Simulation summary

## monoclinic InGaZnO₄ (P2/m, no. 10), Se_O, Ga and Zn ordered in rows, charge +4, on the O site with 1 Ga at 1.94 Å and 3 In at 2.21 to 2.23 Å, atom: O with 1 Se at 1.78 Å, 1 Zn at 2.11 Å and 2 In at 2.32 to 2.40 Å, 1.8 Å from the defect
PBEsol ΔSCF on r2SCAN geometries results
remark: such values missed their lab check
O 1s core-level shift relative to the same site in the perfect crystal: 2.58 eV
O 1s core-level shift with respect to the site-averaged pristine bulk value: 2.34 eV